Crystal	Symmetry	Functional	Result
Zr2PdSi2	Immm	r²SCAN+SOC	electronic DOS in a window of about ±0.2 eV centered on the Fermi energy 0.569 states/eV per atom
NaSmSe2	R-3m, #166	HSE06	electronic DOS in a window of about ±0.2 eV centered on the Fermi energy 0.775 states/eV per atom; spin polarization near EF 98.39 %; maximum atom-resolved spin moment 5.345 μ_B